Q: What does DFT (r2SCAN) give for an O atom (bonded to 2 In, 1 Ga and 1 Zn; 2.86 Å from the defect) at an O vacancy (charge +2; the missing O was bonded to 2 In and 2 Zn; nearest metals Zn at 2.0 Å, In at 2.2 Å, In at 2.5 Å, Zn at 2.6 Å and Ga at 3.1 Å) in InGaZnO4 in the amorphous state (remark: not checked against measurements; a learned potential made the glass; includes a lasting rearrangement of the glass; without the cell's charged background, about 0.2 eV higher per unit of positive charge; with the core hole its sign may differ)?
A: The initial-state O 1s binding-energy shift (relative to its element's mean in the defect-free film) is 0.99 eV and the initial-state O 1s binding-energy shift (relative to the same atom without the defect) is 0.51 eV.